[r2SCAN meta-GGA] SrPt2GaGe in P4/nmm: rigidity modulus = 20.5 GPa, modulus of elasticity in tension = 57.9 GPa, Poisson coefficient = 0.41, calculated density = 10.4 g/cc, bulk modulus = 105 GPa, universal elastic anisotropy (AU) = 3.9